Simulation summary

When GeSiO4 (P21/c) (-0.75% uniaxial strain along [001]) is calculated with GGA-PBEsol, the mean atomic volume is 9 Å^3/atom.
We ran PBEsol+D3(BJ) on ordered CdSe0.75Te0.25 (P3m1, #156) and found that its mean atomic volume is 28 Å^3/atom.